Calculated properties

* isolated Zn atom on suspended pristine bilayer SiO$_{2}$ (hexagonal), adsorption minimum, periodically repeated 84-atom sheet: HSE06+rVV10 on r²SCAN+rVV10 geometries HOMO energy relative to the vacuum level on the atom's side -6.18 eV, LUMO energy referenced to vacuum at the atom-bearing face -2.28 eV
* single Cr atom on free-standing ML 1T-HfSe$_{2}$ with a top-bottom Se vacancy pair at the shortest possible separation, adsorption minimum, periodically repeated 46-atom sheet: r²SCAN+rVV10 (remark: the spin state depends on the k-mesh) HOMO energy relative to the vacuum level on the atom's side -4.76 eV, LUMO energy referenced to vacuum at the atom-bearing face -4.64 eV